Simulation summary

r²SCAN+rVV10 gives Ni on Al's site in GaAlSb2 (P-4m2) (an ordered alloy) a r<sub>min</sub>(Ni–Sb), charge state q = 0 of 2.50 angstrom, a distance of the Ni atom from the lattice site, charge 0 of 0.06 angstrom, a r<sub>min</sub>(Ni–Sb), charge state q = -1 of 2.48 angstrom, a distance of the Ni atom from the lattice site, charge -1 of 0.10 angstrom, a r<sub>min</sub>(Ni–Sb), charge state q = -2 of 2.46 angstrom and a distance of the Ni atom from the lattice site, charge -2 of 0.06 angstrom.